{"formula": "wurtzite Al₀.₇₅Sc₀.₂₅N alloyed with La at 16.7% of the cation sites", "case": "(0001) growth plane, -1% biaxial strain, disorder represented by a single quasi-random Al₂₈Sc₁₂La₈N₄₈ supercell", "xc": "PBEsol", "remark": "the same calculation in r2SCAN+rVV10 missed its lab check", "electronic dielectric constant in the basal plane": 6.26, "optical dielectric constant along the c-axis": 6.40}
{"formula": "wurtzite GaN alloyed with Sc at 16.7% of the cation sites", "case": "(0001) growth plane, +1% biaxial strain, disorder represented by a single quasi-random Ga₄₀Sc₈N₄₈ supercell", "xc": "LDA", "remark": "the same calculation in r2SCAN+rVV10 missed its lab check", "electronic dielectric constant in the basal plane": 5.98, "optical dielectric constant along the c-axis": 6.12}
{"formula": "magnesium- and zirconium-codoped wurtzite AlN, with 16.7% and 16.7% of cation sites occupied, respectively", "case": "(0001) growth plane, +3% biaxial strain, disorder represented by a single quasi-random Al₃₂Mg₈Zr₈N₄₈ supercell", "xc": "r²SCAN", "remark": "the same calculation in r2SCAN+rVV10 missed its lab check", "electronic dielectric constant in the basal plane": 4.97, "optical dielectric constant along the c-axis": 5.21}
{"formula": "wurtzite ZnO alloyed with Mg at 50% of the cation sites", "case": "(0001) growth plane, 0% biaxial strain, disorder represented by a single quasi-random Zn₂₄Mg₂₄O₄₈ supercell", "xc": "PBEsol", "remark": "the same calculation in r2SCAN+rVV10 missed its lab check", "electronic dielectric constant in the basal plane": 3.76, "optical dielectric constant along the c-axis": 3.85}
{"formula": "wurtzite GaN alloyed with La at 33.3% of the cation sites", "case": "zero external stress, random alloy modelled by one Ga₃₂La₁₆N₄₈ SQS", "xc": "HSE06", "remark": "the same calculation in r2SCAN+rVV10 missed its lab check", "electronic dielectric constant in the basal plane": 6.22, "optical dielectric constant along the c-axis": 6.21}
{"formula": "wurtzite Ga₀.₇₅Sc₀.₂₅N alloyed with Gd at 8.33% of the cation sites", "case": "zero external stress, random alloy modelled by one Ga₃₂Sc₁₂Gd₄N₄₈ SQS", "xc": "r2SCAN+rVV10", "remark": "this method missed its lab check", "electronic dielectric constant in the basal plane": 5.90, "optical dielectric constant along the c-axis": 6.02}
{"formula": "Al₀.₆₇Sc₀.₃₃N (wurtzite), Ti content 12.5% of cation sites, compensating cation vacancies 4.17% of cation sites", "case": "zero external stress, random alloy modelled by one Al₂₄Sc₁₆Ti₆N₄₈ SQS", "xc": "r2SCAN+rVV10", "remark": "this method missed its lab check", "electronic dielectric constant in the basal plane": 5.55, "optical dielectric constant along the c-axis": 5.99}
{"formula": "wurtzite GaN with Ti on 12.5% of the cation sites and compensating vacancies on 4.17% of the cation sites", "case": "stress-free, one quasi-random Ga40Ti6N48 cell", "xc": "LDA", "remark": "the same calculation in r2SCAN+rVV10 missed its lab check", "electronic dielectric constant in the basal plane": 6.02, "optical dielectric constant along the c-axis": 6.19}
{"formula": "magnesium- and titanium-codoped wurtzite AlN, with 16.7% and 16.7% of cation sites occupied, respectively", "case": "(0001) growth plane, +3% biaxial strain, disorder represented by a single quasi-random Al₃₂Mg₈Ti₈N₄₈ supercell", "xc": "LDA", "remark": "the same calculation in r2SCAN+rVV10 missed its lab check", "electronic dielectric constant in the basal plane": 5.46, "optical dielectric constant along the c-axis": 5.94}
{"formula": "wurtzite GaN alloyed with B at 8.33% of the cation sites", "case": "(0001) growth plane, +3% biaxial strain, disorder represented by a single quasi-random Ga₄₄B₄N₄₈ supercell", "xc": "r2SCAN+rVV10", "remark": "this method missed its lab check", "electronic dielectric constant in the basal plane": 5.66, "optical dielectric constant along the c-axis": 5.57}
{"formula": "wurtzite ZnO alloyed with Mg at 8.33% of the cation sites", "case": "zero external stress, random alloy modelled by one Zn₄₄Mg₄O₄₈ SQS", "xc": "LDA", "remark": "the same calculation in r2SCAN+rVV10 missed its lab check", "electronic dielectric constant in the basal plane": 4.70, "optical dielectric constant along the c-axis": 4.78}
{"formula": "AlN in the wurtzite structure with 25% Mg and 25% Zr cation substitution in the form of all-dopant cation columns along the c direction", "case": "Al₂₄Mg₁₂Zr₁₂N₄₈ cell at its equilibrium lattice parameters", "xc": "HSE06", "remark": "the same calculation in r2SCAN+rVV10 missed its lab check", "electronic dielectric constant in the basal plane": 4.90, "optical dielectric constant along the c-axis": 5.16}
{"formula": "wurtzite Al₀.₈₃Sc₀.₁₇N alloyed with In at 2.08% of the cation sites", "case": "zero external stress, random alloy modelled by one Al₃₉Sc₈InN₄₈ SQS", "xc": "r²SCAN", "remark": "the same calculation in r2SCAN+rVV10 missed its lab check", "electronic dielectric constant in the basal plane": 4.63, "optical dielectric constant along the c-axis": 4.84}
{"formula": "wurtzite AlN alloyed with B at 25% of the cation sites", "case": "zero external stress, random alloy modelled by one Al₃₆B₁₂N₄₈ SQS", "xc": "r2SCAN+rVV10", "remark": "this method missed its lab check", "electronic dielectric constant in the basal plane": 4.38, "optical dielectric constant along the c-axis": 4.58}
{"formula": "wurtzite AlN with B on 8.33% of the cation sites", "case": "(0001) film at +1% biaxial strain, one quasi-random Al44B4N48 cell", "xc": "r²SCAN", "remark": "the same calculation in r2SCAN+rVV10 missed its lab check", "electronic dielectric constant in the basal plane": 4.28, "optical dielectric constant along the c-axis": 4.44}
{"formula": "wurtzite AlN alloyed with Gd at 8.33% of the cation sites", "case": "(0001) growth plane, +3% biaxial strain, disorder represented by a single quasi-random Al₄₄Gd₄N₄₈ supercell", "xc": "r2SCAN+rVV10", "remark": "this method missed its lab check", "electronic dielectric constant in the basal plane": 4.60, "optical dielectric constant along the c-axis": 4.72}
{"formula": "P-doped wurtzite Al₀.₇₅Sc₀.₂₅N (8.33% anion substitution)", "case": "zero external stress, random alloy modelled by one Al₃₆Sc₁₂P₄N₄₄ SQS", "xc": "HSE06", "remark": "the same calculation in r2SCAN+rVV10 missed its lab check", "electronic dielectric constant in the basal plane": 5.06, "optical dielectric constant along the c-axis": 5.41}
{"formula": "wurtzite AlN alloyed with Lu at 33.3% of the cation sites", "case": "(0001) growth plane, +3% biaxial strain, disorder represented by a single quasi-random Al₃₂Lu₁₆N₄₈ supercell", "xc": "r²SCAN", "remark": "the same calculation in r2SCAN+rVV10 missed its lab check", "electronic dielectric constant in the basal plane": 5.03, "optical dielectric constant along the c-axis": 5.25}
{"formula": "magnesium- and tungsten-codoped wurtzite AlN, with 12.5% and 4.17% of cation sites occupied, respectively", "case": "zero external stress, random alloy modelled by one Al₄₀Mg₆W₂N₄₈ SQS", "xc": "r²SCAN", "remark": "the same calculation in r2SCAN+rVV10 missed its lab check", "electronic dielectric constant in the basal plane": 4.50, "optical dielectric constant along the c-axis": 4.86}
{"formula": "wurtzite Al0.75Sc0.25N with Y on 16.7% of the cation sites", "case": "(0001) film at 0% biaxial strain, one quasi-random Al28Sc12Y8N48 cell", "xc": "LDA", "remark": "the same calculation in r2SCAN+rVV10 missed its lab check", "electronic dielectric constant in the basal plane": 5.69, "optical dielectric constant along the c-axis": 5.92}
{"formula": "magnesium- and titanium-codoped wurtzite AlN, with 8.33% and 8.33% of cation sites occupied, respectively", "case": "(0001) growth plane, 0% biaxial strain, disorder represented by a single quasi-random Al₄₀Mg₄Ti₄N₄₈ supercell", "xc": "r²SCAN", "remark": "the same calculation in r2SCAN+rVV10 missed its lab check", "electronic dielectric constant in the basal plane": 4.56, "optical dielectric constant along the c-axis": 4.88}
{"formula": "wurtzite AlN alloyed with Nd at 4.17% of the cation sites", "case": "zero external stress, random alloy modelled by one Al₄₆Nd₂N₄₈ SQS", "xc": "HSE06", "remark": "the same calculation in r2SCAN+rVV10 missed its lab check", "electronic dielectric constant in the basal plane": 4.32, "optical dielectric constant along the c-axis": 4.47}
{"formula": "zinc- and niobium-codoped wurtzite GaN, with 25% and 12.5% of cation sites occupied, respectively", "case": "zero external stress, random alloy modelled by one Ga₃₀Zn₁₂Nb₆N₄₈ SQS", "xc": "HSE06", "remark": "the same calculation in r2SCAN+rVV10 missed its lab check", "electronic dielectric constant in the basal plane": 5.69, "optical dielectric constant along the c-axis": 5.95}
{"formula": "wurtzite Ga₀.₇₅Sc₀.₂₅N alloyed with Y at 4.17% of the cation sites", "case": "zero external stress, random alloy modelled by one Ga₃₄Sc₁₂Y₂N₄₈ SQS", "xc": "LDA", "remark": "the same calculation in r2SCAN+rVV10 missed its lab check", "electronic dielectric constant in the basal plane": 6.16, "optical dielectric constant along the c-axis": 6.30}
{"formula": "zinc- and silicon-codoped wurtzite GaN, with 16.7% and 16.7% of cation sites occupied, respectively", "case": "(0001) growth plane, +2% biaxial strain, disorder represented by a single quasi-random Ga₃₂Zn₈Si₈N₄₈ supercell", "xc": "LDA", "remark": "the same calculation in r2SCAN+rVV10 missed its lab check", "electronic dielectric constant in the basal plane": 5.77, "optical dielectric constant along the c-axis": 5.83}
{"formula": "zinc- and hafnium-codoped wurtzite GaN, with 8.33% and 8.33% of cation sites occupied, respectively", "case": "(0001) growth plane, -2% biaxial strain, disorder represented by a single quasi-random Ga₄₀Zn₄Hf₄N₄₈ supercell", "xc": "PBEsol", "remark": "the same calculation in r2SCAN+rVV10 missed its lab check", "electronic dielectric constant in the basal plane": 6.07, "optical dielectric constant along the c-axis": 6.45}
{"formula": "zinc- and silicon-codoped wurtzite GaN, with 12.5% and 12.5% of cation sites occupied, respectively", "case": "zero external stress, random alloy modelled by one Ga₃₆Zn₆Si₆N₄₈ SQS", "xc": "r2SCAN+rVV10", "remark": "this method missed its lab check", "electronic dielectric constant in the basal plane": 5.35, "optical dielectric constant along the c-axis": 5.54}
{"formula": "calcium- and tantalum-codoped wurtzite AlN, with 4.17% and 2.08% of cation sites occupied, respectively", "case": "zero external stress, random alloy modelled by one Al₄₅Ca₂TaN₄₈ SQS", "xc": "PBEsol", "remark": "the same calculation in r2SCAN+rVV10 missed its lab check", "electronic dielectric constant in the basal plane": 4.74, "optical dielectric constant along the c-axis": 4.99}